a-ZrO2/a-Al2O3 stack, Zr atom (bonded to 6 O at 2.01 to 2.45 Å; 2.2 Å from the defect's centre; 2.8 Å into the amorphous ZrO2 from the interface) at an O vacancy (charge 0; 1.7 Å into the amorphous ZrO2 from the interface) in a stack
functional: HSE06
remark: one small model of the interface
IAO-derived net atomic charge q(Zr) in the ground state: 1.48 e